First-principles data

According to r2SCAN, Mn<sub>2</sub>PdCuSb<sub>2</sub> [R3m, rhombohedral] has a volume of 19 Å³ per atom.
At the r²SCAN+rVV10 level, GdThAs<sub>2</sub> [R-3m, rhombohedral] shows a volume of 26 Å³ per atom.
According to r2SCAN, InNbF<sub>5</sub> [Imma, orthorhombic] has a volume of 19 Å³ per atom.
At the r2SCAN level, Ti<sub>2</sub>CrNiIr<sub>2</sub>Al<sub>2</sub> [P-4m2, tetragonal] shows a volume of 14 Å³ per atom.
According to r2SCAN, ScTiSb [P4/nmm, tetragonal] has a volume of 21 Å³ per atom.
According to r2SCAN, Y4Ni3Ge8 [Pmm2] has a volume of 18 Å³ per atom.
At the r2SCAN level, TlPdRhF<sub>6</sub> [P312, trigonal] shows a volume of 18 Å³ per atom.
At the r2SCAN level, Ru<sub>3</sub>Zn [P-6m2, hexagonal] shows a volume of 14 Å³ per atom.
According to r2SCAN, Li<sub>2</sub>SrSiS<sub>4</sub> [I-42m, tetragonal] has a volume of 20 Å³ per atom.
At the r²SCAN+rVV10 level, C<sub>15</sub>H<sub>10</sub>O<sub>6</sub>Zn [P2/c, monoclinic] shows a volume of 10 Å³ per atom.
According to r2SCAN, TiRh5Al4 [P4/mmm] has a volume of 14 Å³ per atom.
At the r2SCAN level, Sc<sub>6</sub>P<sub>5</sub>S [C2/m, monoclinic] shows a volume of 19 Å³ per atom.